| crystal | space group | system | method | remark | result |
|---|---|---|---|---|---|
| Cd2ZnS3 | C2 | -1% biaxial strain in the (001) plane | PET-OMat-S+D3(BJ) (machine-learned potential) | - | strain energy per atom 1.146 meV atom⁻¹; ⟨σ∥⟩ (tension positive) -0.792 GPa |
| Y2GeSiO7 | #8 | +0.75% uniaxial strain along [001] | MACE-MPA-0 (machine-learned potential) | - | strain energy per atom 0.258 meV atom⁻¹; axial stress under uniaxial loading (tensile positive) 0.791 GPa |
| rock-salt magnesium telluride | - | -1% uniaxial strain along [111] | PBE+D3(BJ) | - | strain energy per atom 0.639 meV atom⁻¹; axial stress under uniaxial loading (tensile positive) -0.798 GPa |
| AlIn2Ga3As6 | #8 | +1.2% shear strain between [001] and [010] | MACE-MPA-0 (machine-learned potential) | - | strain energy per atom 0.356 meV atom⁻¹; σ_shear 0.370 GPa |
| MnFeGe2 | #4 | +1.6% uniaxial strain along [100] | PET-OMat-S (machine-learned potential) | - | strain energy per atom 1.703 meV atom⁻¹; axial stress under uniaxial loading (tensile positive) 2.552 GPa |
| CsRbSn2Br6 | P4/mmm | +3% biaxial strain in the (100) plane | GGA-PBE | doubtful | strain energy per atom 9.673 meV atom⁻¹ |
| ordered In0.5Ga0.5N | #156 | +3% uniaxial strain along [11-20] | GFN1-xTB (tight binding) | - | strain energy per atom 4.074 meV atom⁻¹; axial stress under uniaxial loading (tensile positive) 3.026 GPa |
| ordered Ge2.5Si0.5C | #160 | +2% biaxial strain in the (0001) plane | PET-MAD-S 1.6 (machine-learned potential) | - | strain energy per atom 8.004 meV atom⁻¹; ⟨σ∥⟩ (tension positive) 3.779 GPa |
| stannite copper cadmium germanium selenide | #121 | -3.6% biaxial strain in the (001) plane | PBEsol+U | - | strain energy per atom 13.88 meV atom⁻¹; ⟨σ∥⟩ (tension positive) -2.780 GPa |
| Cs2ZnSeSO6 | R-3m | +1% biaxial strain in the (0001) plane | GGA-PBEsol | - | strain energy per atom 1.251 meV atom⁻¹; ⟨σ∥⟩ (tension positive) 1.345 GPa |
| Ba3AsPO8 | #160 | +4.5% uniaxial strain along [0001], other dimensions held | GGA-PBE | - | strain energy per atom 9.240 meV atom⁻¹; axial stress under uniaxial loading (tensile positive) 3.999 GPa |
| TiCoNiSi6 | #156 | +1% uniaxial strain along [11-20] | PET-OMat-S (machine-learned potential) | - | strain energy per atom 0.578 meV atom⁻¹; axial stress under uniaxial loading (tensile positive) 1.304 GPa |
| Cd3Hg2Se5 | I-4m2 | -2.4% biaxial strain in the (110) plane | Stillinger-Weber (force field) | - | strain energy per atom 8.502 meV atom⁻¹; ⟨σ∥⟩ (tension positive) -2.083 GPa |
| Y3InN4 | R-3m | -2.4% uniaxial strain along [0001] | r²SCAN | - | strain energy per atom 7.739 meV atom⁻¹; axial stress under uniaxial loading (tensile positive) -6.968 GPa |
| tetragonal BaTiO3 | P4mm | +2% biaxial strain in the (110) plane | GGA-PBE | - | strain energy per atom 6.989 meV atom⁻¹; ⟨σ∥⟩ (tension positive) 4.239 GPa |
| α-quartz SiO2 | P3121 | -1% biaxial strain in the (0001) plane | Vashishta (force field) | - | strain energy per atom 0.597 meV atom⁻¹; ⟨σ∥⟩ (tension positive) -0.771 GPa |
| NbZr2O6 | #164 | +2.4% biaxial strain in the (0001) plane | GGA-PBEsol | - | strain energy per atom 9.917 meV atom⁻¹; ⟨σ∥⟩ (tension positive) 6.165 GPa |
| PbSiGe2 | #115 | +0.5% uniaxial strain along [110] | PET-MAD-S 1.6 (machine-learned potential) | - | strain energy per atom 0.096 meV atom⁻¹; axial stress under uniaxial loading (tensile positive) 0.262 GPa |
| Cu2PbGeSe4 | I-4 | -3% biaxial strain in the (001) plane | GGA-PBE | - | strain energy per atom 6.916 meV atom⁻¹; ⟨σ∥⟩ (tension positive) -1.420 GPa |
| caesium dihydrogen phosphate | #11 | -3% uniaxial strain along [001] | GGA-PBEsol | - | strain energy per atom 1.234 meV atom⁻¹; axial stress under uniaxial loading (tensile positive) -0.966 GPa |
| Ga4AlAs4Sb | #44 | -3.6% uniaxial strain along [001], other dimensions held | GGA-PBEsol | - | strain energy per atom 10.04 meV atom⁻¹; axial stress under uniaxial loading (tensile positive) -3.702 GPa |
| rhombohedral Sb | R-3m | +2% biaxial strain in the (0001) plane | PBE+D3 | - | strain energy per atom 7.654 meV atom⁻¹; ⟨σ∥⟩ (tension positive) 1.917 GPa |
| Ru7Rh3 | #156 | +3% biaxial strain in the (10-10) plane | PET-MAD-S 1.6 (machine-learned potential) | - | strain energy per atom 37.35 meV atom⁻¹; ⟨σ∥⟩ (tension positive) 14.32 GPa |
| gamma-TeO2 | P212121 | +0.8% uniaxial strain along [100] | GGA-PBE | - | strain energy per atom 0.023 meV atom⁻¹; axial stress under uniaxial loading (tensile positive) 0.334 GPa |